{"compound": "Y₂Cu₂Al", "space_group": "Cmmm", "method": "AM05", "remark": "doubtful: it includes the strain energy of another functional's geometry", "energy of formation [eV/atom]": -0.32}
{"compound": "CaPb₄S₅", "space_group": "I4/m", "method": "DFT-LDA", "remark": "doubtful: it includes the strain energy of another functional's geometry", "energy of formation [eV/atom]": -0.93}
{"compound": "TiPt₃SiGe", "space_group": "P6̄m2", "method": "DFT-LDA", "remark": "doubtful: it includes the strain energy of another functional's geometry", "energy of formation [eV/atom]": -0.42}
{"compound": "Ga₆N₃P₂As", "space_group": "Pmm2", "method": "PBEsol+D3(BJ)", "remark": "doubtful: it includes the strain energy of another functional's geometry", "energy of formation [eV/atom]": -0.24}
{"compound": "Sn₃Mg₂SeTe₄", "space_group": "R3m", "method": "r2SCAN meta-GGA", "remark": "doubtful: it includes the strain energy of another functional's geometry", "energy of formation [eV/atom]": -0.56}
{"compound": "Nb3S2Te4", "space_group": "P3m1", "method": "r2SCAN+rVV10", "energy of formation [eV/atom]": -0.71}
{"compound": "LaRhTl₄Si₂", "space_group": "P4/mmm", "method": "r2SCAN+SOC", "energy of formation [eV/atom]": -0.10}
{"compound": "In₂Ge₂Te₇", "space_group": "Fd3̄m", "method": "SevenNet-0 (machine-learned potential)", "energy of formation [eV/atom]": -0.01}